Relaxed structures from a DFT study of an O vacancy near the interface of Al2SiO5 on GaN(0001)

They can include metastable forms and reference structures, such as a clean host or a free molecule. Learned potentials proposed many of the starting structures, and made any amorphous part.

A reaction's end (Al30Ga75H6N75O75Si15), relaxed in HSE06:
276
Lattice="11.4785 0 0 -0.4415 11.47 0 0.5053 -0.5656 23.5528" pbc="T T T"
N 3.564 0.934 0.045
N 0.438 1.673 0.086
N 2.665 3.973 0.095
N 8.042 5.558 0.11
N 10.271 7.846 0.084
N 7.221 8.616 0.088
N 0.976 10.138 0.055
N 9.361 10.872 0.097
Ga 8.436 0.721 0.521
Ga 5.363 1.497 0.512
Ga 3.614 7.548 0.505
Ga 10.652 3.02 0.645
Ga 7.54 3.737 0.567
Ga 4.476 4.522 0.591
Ga 1.388 5.311 0.618
Ga 9.851 6.005 0.619
Ga 6.667 6.833 0.641
Ga 5.821 9.841 0.568
Ga 2.803 10.559 0.59
Ga 2.218 2.202 0.698
Ga 0.577 8.329 0.66
Ga 8.927 9.082 0.746
Ga -0.35 11.382 0.729
N 8.45 0.684 2.5
N 5.377 1.444 2.492
N 7.573 3.735 2.532
N 3.596 7.561 2.522
N 5.825 9.88 2.538
N 2.271 2.191 2.623
N 10.662 2.98 2.596
N 4.487 4.495 2.561
N 1.403 5.294 2.579
N 9.804 6.036 2.579
N 6.699 6.807 2.596
N 0.544 8.329 2.595
N 2.739 10.617 2.558
N -0.366 11.376 2.646
N 8.93 9.097 2.659
Ga 6.693 0.183 3.18
Ga 3.624 0.922 3.2
Ga 0.505 1.701 3.249
Ga 8.888 2.464 3.185
Ga 5.809 3.226 3.174
Ga 2.726 3.998 3.194
Ga 11.122 4.765 3.216
Ga 8.024 5.522 3.187
Ga 4.92 6.287 3.169
Ga 1.868 7.058 3.227
Ga 10.258 7.809 3.237
Ga 7.134 8.591 3.209
Ga 4.058 9.334 3.173
Ga 0.986 10.111 3.236
Ga 9.331 10.896 3.237
N 6.702 0.174 5.143
N 8.902 2.453 5.145
N 5.815 3.219 5.136
N 8.029 5.513 5.146
N 4.927 6.278 5.13
N 4.054 9.34 5.142
N 3.616 0.923 5.162
N 0.518 1.689 5.197
N 2.724 3.981 5.156
N 11.122 4.749 5.165
N 1.851 7.051 5.175
N 10.25 7.817 5.184
N 7.138 8.584 5.164
N 0.969 10.112 5.186
N 9.343 10.885 5.183
Ga 11.555 -0.097 5.826
Ga 8.46 0.681 5.808
Ga 5.376 1.443 5.788
Ga 2.292 2.2 5.806
Ga 10.666 2.968 5.791
Ga 7.579 3.729 5.775
Ga 4.491 4.5 5.773
Ga 1.412 5.261 5.79
Ga 9.796 6.025 5.78
Ga 6.689 6.787 5.763
Ga 3.626 7.554 5.786
Ga 0.539 8.329 5.82
Ga 8.908 9.089 5.793
Ga 5.811 9.857 5.787
Ga 2.738 10.608 5.813
N 5.373 1.441 7.743
N 10.674 2.96 7.744
N 7.585 3.721 7.733
N 4.487 4.493 7.729
N 1.414 5.254 7.739
N 9.805 6.022 7.727
N 6.686 6.776 7.714
N 3.629 7.539 7.73
N 8.915 9.081 7.747
N 5.809 9.852 7.743
N 11.547 -0.107 7.792
N 8.47 0.673 7.766
N 2.288 2.187 7.778
N 0.551 8.338 7.775
N 2.731 10.599 7.779
Ga 8.027 5.522 8.324
Ga 7.138 8.556 8.345
Ga 6.695 0.167 8.369
Ga 3.624 0.906 8.402
Ga 0.506 1.683 8.39
Ga 8.915 2.462 8.386
Ga 5.808 3.233 8.367
Ga 2.734 3.987 8.385
Ga 11.129 4.744 8.354
Ga 4.93 6.264 8.4
Ga 1.876 7.036 8.375
Ga 10.256 7.808 8.356
Ga 4.052 9.301 8.405
Ga 9.332 10.852 8.422
Ga 0.969 10.121 8.45
N 6.69 0.177 10.322
N 5.805 3.244 10.316
N 11.138 4.735 10.305
N 8.044 5.536 10.261
N 1.886 7.022 10.305
N 10.29 7.794 10.295
N 7.13 8.539 10.274
N 3.63 0.894 10.375
N 0.491 1.678 10.357
N 8.928 2.477 10.356
N 2.722 3.982 10.354
N 4.927 6.237 10.361
N 4.053 9.26 10.35
N 9.295 10.843 10.406
N 0.954 10.15 10.459
Ga 5.392 1.454 10.938
Ga 2.279 2.182 10.882
Ga 7.579 3.782 10.882
Ga 1.406 5.274 10.941
Ga 9.811 6.026 10.856
Ga 6.693 6.771 10.92
Ga 0.572 8.297 10.913
Ga 5.821 9.827 10.882
Ga 11.476 -0.079 11.036
Ga 8.43 0.7 10.963
Ga 10.69 2.988 10.986
Ga 4.48 4.487 11.036
Ga 8.888 8.996 10.983
Ga 3.619 7.492 11.113
Ga 2.79 10.556 11.056
H 8.95 8.626 12.469
O 2.247 2.046 12.742
O 7.549 3.843 12.738
O 9.761 5.679 12.703
O 6.792 6.471 12.736
O 1.015 8.143 12.696
O 5.987 9.863 12.67
O 8.291 1.032 12.846
O 5.481 1.771 12.805
O 1.145 5.412 12.835
O 3.267 10.312 12.804
O 11.08 0.377 12.892
O 11.089 3.139 12.892
O 4.176 4.132 12.895
O 3.58 7.01 12.897
Al 0.627 1.766 13.527
Al 7.113 2.267 13.465
Al 11.095 4.819 13.504
Al 8.164 5.464 13.528
Al 3.872 2.132 13.596
Al 2.158 6.556 13.761
Al 9.523 0.203 13.873
O 8.185 10.08 14.026
Si 0.594 8.743 14.128
Si 6.529 10.064 14.116
Si 2.868 10.662 14.304
Si 4.277 4.704 14.428
Al 6.304 7.085 14.372
O 10.527 8.721 14.354
O 1.312 10.141 14.439
O 3.542 0.739 14.582
O 8.073 7.072 14.652
Al 8.907 8.602 14.843
O 8.81 4.564 14.897
O 5.483 5.633 14.868
O 1.233 7.481 15.018
O 6 8.728 15.024
O 7.182 2.432 15.136
O 4.166 3.165 15.081
O 2.876 5.321 15.074
O 6.477 -0.309 15.166
O 0.88 1.726 15.173
O 11.228 5.272 15.272
O 9.714 0.789 15.436
O 3.582 10.005 15.681
Si 9.801 4.836 16.073
Al 0.184 6.808 16.411
O 8.832 9.248 16.4
Al 5.382 10.069 16.382
Si 6.722 2.529 16.647
Al 1.451 1.317 16.699
Al 4.333 2.356 16.733
Al 2.581 4.752 16.877
Al 9.479 1.141 17.045
O 10.056 3.525 16.987
O 9.788 6.218 16.982
O 1.036 10.933 16.981
O 3.172 1.125 17.213
O 1.542 3.295 17.173
O 11.406 8.346 17.195
Al 2.871 10.733 17.234
O 6.847 4.013 17.317
O 1.542 6.125 17.379
O 7.81 1.594 17.569
O 4.037 3.952 17.623
O 4.042 6.882 17.674
O 6.705 9.814 17.742
O 6.794 6.882 17.828
Si 8.339 9.586 17.841
Al 11.489 3.234 17.942
Si 0.6 9.605 17.87
O 4.499 10.64 17.893
O 11.238 1.421 17.974
O 2.185 9.137 18.11
O 9.422 -0.348 18.243
Al 8.509 6.729 18.268
Al 2.494 7.358 18.372
Al 5.617 4.16 18.552
Si 5.384 6.991 18.587
O 8.723 8.393 18.838
O 11.346 10.218 19.141
Al 5.584 10.099 19.187
Al 10.81 0.131 19.272
O 8.821 5.355 19.34
Al 7.485 1.739 19.383
O 11.269 4.115 19.419
O 5.079 8.369 19.436
O 5.386 5.625 19.546
O 9.084 2.592 19.585
O 6.134 2.824 19.62
H 3.901 0.775 19.806
Si 9.666 4.126 19.82
O 7.13 0.035 19.888
O 2.085 6.969 19.977
H 3.476 0.238 20.101
O 10.649 0.897 20.917
O 5.314 10.121 21.095
O 1.676 -0.372 21.344
O 1.382 2.57 21.323
O 2.299 4.736 21.284
O 7.556 1.879 21.361
O 4.566 2.629 21.436
O 10 3.843 21.431
Si 2.394 6.372 21.444
O 9.366 7.303 21.358
O 6.359 7.482 21.403
O 2.896 9.056 21.36
O 7.995 9.852 21.35
Al 9.36 2.126 21.549
Si 6.186 2.925 21.536
Al 0.416 4.245 21.523
O 6.669 4.458 21.497
Al 5.649 5.875 21.526
O 0.29 6.058 21.464
O 4.033 6.695 21.492
Al 4.605 8.47 21.464
O 0.201 8.66 21.471
Si 6.736 10.838 21.489
Al 0.785 1.005 21.791
Al 3.006 3.225 21.805
Al 7.914 8.143 21.755
Si 1.491 9.593 21.834
Si 10.859 7.326 21.883
H 4.029 0.374 22.579
H 8.517 4.996 22.645
H 9.871 10.228 22.634
N 7.165 -0.336 23.274
N 9.423 1.925 23.444
N 6.283 2.696 23.435
N 2.297 6.53 23.353
N 11.667 4.181 23.505
N 5.452 5.715 23.536
N 4.613 8.753 23.478

A reaction's end (Al30Ga75H6N75O75Si15), relaxed in HSE06:
276
Lattice="11.4785 0 0 -0.4415 11.47 0 0.5053 -0.5656 23.5528" pbc="T T T"
N 3.567 0.922 0.036
N 2.669 3.956 0.019
N 0.97 10.128 0.041
N 0.438 1.654 0.094
N 8.048 5.553 0.096
N 10.264 7.848 0.068
N 7.213 8.603 0.056
N 9.355 10.867 0.08
Ga 8.431 0.718 0.498
Ga 5.363 1.487 0.502
Ga 3.608 7.534 0.503
Ga 5.817 9.83 0.549
Ga 10.658 3.008 0.646
Ga 7.56 3.733 0.57
Ga 4.468 4.506 0.558
Ga 1.405 5.285 0.591
Ga 9.85 6.011 0.622
Ga 6.666 6.821 0.626
Ga 0.574 8.319 0.646
Ga 2.794 10.554 0.581
Ga 2.224 2.204 0.671
Ga 8.915 9.079 0.725
Ga -0.354 11.368 0.727
N 8.449 0.687 2.481
N 5.38 1.442 2.481
N 7.581 3.736 2.53
N 4.487 4.493 2.536
N 3.597 7.56 2.511
N 5.825 9.882 2.517
N 2.737 10.617 2.546
N 2.275 2.195 2.603
N 10.664 2.979 2.593
N 1.411 5.289 2.557
N 9.805 6.04 2.576
N 6.7 6.806 2.579
N 0.544 8.329 2.581
N 8.926 9.1 2.64
N -0.367 11.373 2.641
Ga 6.695 0.184 3.167
Ga 3.624 0.926 3.184
Ga 0.51 1.702 3.236
Ga 8.892 2.464 3.182
Ga 5.81 3.228 3.159
Ga 2.731 3.997 3.183
Ga 11.129 4.765 3.201
Ga 8.024 5.524 3.179
Ga 4.92 6.284 3.154
Ga 1.867 7.054 3.21
Ga 10.256 7.816 3.224
Ga 7.131 8.592 3.192
Ga 4.059 9.337 3.16
Ga 0.986 10.111 3.226
Ga 9.328 10.899 3.223
N 6.706 0.184 5.131
N 3.619 0.934 5.147
N 8.908 2.461 5.142
N 5.817 3.229 5.123
N 2.73 3.99 5.144
N 8.027 5.52 5.134
N 4.93 6.287 5.116
N 7.137 8.594 5.144
N 4.057 9.352 5.126
N 0.523 1.699 5.185
N 11.129 4.755 5.151
N 1.853 7.058 5.159
N 10.249 7.827 5.17
N 0.971 10.123 5.174
N 9.345 10.899 5.168
Ga 6.692 6.798 5.749
Ga 11.558 -0.083 5.816
Ga 8.463 0.691 5.804
Ga 5.379 1.453 5.777
Ga 2.295 2.211 5.796
Ga 10.674 2.976 5.787
Ga 7.58 3.736 5.767
Ga 4.495 4.51 5.765
Ga 1.417 5.269 5.779
Ga 9.798 6.028 5.757
Ga 3.627 7.567 5.769
Ga 0.542 8.34 5.802
Ga 8.905 9.105 5.77
Ga 5.814 9.868 5.776
Ga 2.742 10.621 5.797
N 5.376 1.457 7.734
N 10.685 2.974 7.746
N 7.586 3.731 7.727
N 4.492 4.514 7.723
N 1.421 5.271 7.729
N 9.805 6.022 7.697
N 6.695 6.797 7.699
N 3.631 7.568 7.713
N 8.912 9.11 7.717
N 5.817 9.872 7.732
N 11.553 -0.082 7.784
N 8.476 0.69 7.764
N 2.292 2.207 7.764
N 0.549 8.357 7.754
N 2.736 10.622 7.76
Ga 11.137 4.764 8.347
Ga 8.029 5.533 8.312
Ga 10.238 7.818 8.298
Ga 7.148 8.577 8.335
Ga 6.699 0.186 8.367
Ga 3.623 0.93 8.391
Ga 0.523 1.703 8.402
Ga 8.924 2.478 8.384
Ga 5.808 3.248 8.363
Ga 2.739 4.002 8.383
Ga 4.935 6.296 8.379
Ga 1.877 7.058 8.355
Ga 4.059 9.331 8.389
Ga 0.976 10.144 8.428
Ga 9.343 10.87 8.417
N 8.041 5.543 10.248
N 10.25 7.801 10.207
N 6.696 0.204 10.324
N 5.8 3.26 10.318
N 11.155 4.765 10.302
N 4.93 6.299 10.33
N 1.88 7.063 10.289
N 7.151 8.567 10.266
N 4.068 9.315 10.335
N 3.625 0.923 10.356
N 0.522 1.704 10.38
N 8.944 2.495 10.361
N 2.733 4.003 10.351
N 0.969 10.178 10.438
N 9.317 10.868 10.407
Ga 9.809 6.049 10.837
Ga 0.522 8.325 10.819
Ga 5.373 1.47 10.937
Ga 2.312 2.215 10.935
Ga 7.579 3.791 10.873
Ga 1.429 5.309 10.932
Ga 6.702 6.798 10.905
Ga 5.841 9.851 10.881
Ga 11.498 -0.055 11.049
Ga 8.442 0.715 10.959
Ga 10.71 3.016 10.981
Ga 4.496 4.547 11.009
Ga 8.913 9.01 10.973
Ga 2.798 10.594 11.039
Ga 3.615 7.554 11.075
H 9.075 8.673 12.469
O 0.348 8.154 12.591
O 7.493 3.817 12.73
O 9.757 5.644 12.678
O 6.836 6.499 12.717
O 6.098 9.823 12.664
O 5.418 1.716 12.816
O 2.316 2.025 12.816
O 4.159 4.625 12.823
O 1.238 5.418 12.839
O 3.326 10.514 12.805
O 11.114 0.411 12.929
O 8.287 1.013 12.854
O 11.144 3.176 12.882
O 3.451 7.361 12.878
Al 7.061 2.236 13.451
Al 11.149 4.87 13.464
Al 8.158 5.429 13.513
Al 0.656 1.819 13.558
Al 3.876 1.869 13.803
Al 2.429 6.347 13.804
Al 9.541 0.224 13.881
Si 0.58 8.517 14.089
Si 6.617 10.028 14.117
O 8.295 10.039 14.066
O 1.29 9.941 14.278
Si 2.81 10.537 14.311
Si 4.491 4.626 14.4
Al 6.379 7.088 14.37
O 8.127 7.062 14.648
O 3.266 0.593 14.814
O 4.455 3.107 14.888
O 8.751 4.509 14.883
O 5.658 5.606 14.885
O 1.435 7.364 14.893
O 10.695 8.215 14.912
Al 8.986 8.539 14.943
O 6.059 8.716 15.034
O 6.493 -0.333 15.124
O 7.218 2.311 15.122
O 3.12 5.293 15.131
O 0.824 1.873 15.243
O 11.183 5.284 15.232
O 9.791 0.739 15.465
O 3.571 9.885 15.67
Si 9.767 4.809 16.029
Al 0.128 6.883 16.246
O 8.864 9.303 16.443
Al 5.376 10.074 16.351
Al 1.216 0.917 16.567
Si 6.722 2.456 16.6
O 0.91 10.635 16.727
H 5.459 1.761 16.919
O 10.098 3.447 16.88
Al 9.492 1.233 17.031
Al 2.873 5.081 16.951
O 9.675 6.155 16.956
O 6.755 3.929 17.233
Al 2.825 10.665 17.214
O 1.506 6.196 17.264
O 1.748 3.51 17.367
O 2.772 0.97 17.493
O 11.405 8.159 17.454
O 7.817 1.586 17.557
O 3.906 6.656 17.696
O 6.681 9.831 17.726
Al 11.576 3.266 17.817
O 4.094 3.978 17.778
O 6.713 6.819 17.757
O 11.3 1.4 17.888
Si 0.562 9.519 17.892
Si 8.315 9.607 17.87
O 4.467 10.677 17.85
Al 3.077 2.582 18.136
O 2.181 9.152 18.139
Al 8.443 6.681 18.233
O 9.407 -0.325 18.281
Al 2.348 7.354 18.367
Al 5.692 4.136 18.583
Si 5.321 6.921 18.553
O 8.623 8.355 18.828
Al 5.533 10.071 19.147
O 11.395 10.299 19.108
Al 10.806 0.164 19.264
O 11.238 4.112 19.288
O 8.746 5.284 19.303
O 4.984 8.333 19.293
Al 7.502 1.705 19.382
O 9.115 2.537 19.538
O 6.156 2.789 19.61
O 5.419 5.607 19.559
H 3.014 2.454 19.71
Si 9.676 4.092 19.752
O 7.085 0.021 19.881
O 2.046 6.952 19.98
O 10.65 0.876 20.915
O 5.303 10.053 21.04
O 1.707 -0.362 21.336
O 7.591 1.875 21.35
O 2.292 4.712 21.267
O 9.361 7.284 21.333
O 2.88 9.03 21.349
O 7.986 9.833 21.319
O 1.296 2.581 21.387
O 10.024 3.829 21.37
Si 2.377 6.345 21.438
O 6.329 7.488 21.358
O 0.185 8.666 21.449
Al 9.384 2.119 21.539
O 4.622 2.523 21.493
O 6.652 4.436 21.496
Al 5.643 5.864 21.516
O 0.286 6.043 21.471
O 4.019 6.674 21.464
Al 4.573 8.444 21.485
Si 6.715 10.799 21.459
Si 6.214 2.891 21.57
Al 0.41 4.233 21.581
Al 3.018 3.158 21.674
Al 7.902 8.123 21.719
Al 0.777 0.985 21.803
Si 1.485 9.593 21.82
Si 10.853 7.321 21.867
H 4.035 0.372 22.571
H 8.529 4.988 22.631
H 9.872 10.223 22.617
N 7.151 -0.354 23.24
N 2.294 6.516 23.34
N 9.435 1.922 23.433
N 6.314 2.686 23.448
N 11.656 4.181 23.525
N 5.45 5.71 23.519
N 4.602 8.74 23.469
